DFT results

r2SCAN+rVV10 run on clean W(110), reaction Ni(CO)4 → Ni(CO)3* + CO* (dissociative adsorption), 1.13 nm² supercell finished: transition-state interatomic distance of the Ni–C bond broken in the reaction = 2.90 Å, lower bound on the imaginary vibrational wavenumber of the transition state = 76 cm⁻¹